Crystal  Space group  Functional  Remark  Surface-to-bulk band gap ratio (semilocal DFT) [%]
Ca2BiI  #166  derived from a search for surface states (r2SCAN+rVV10)  may differ on a face or cut of like energy; a narrow gap among heavy atoms, without spin-orbit coupling  100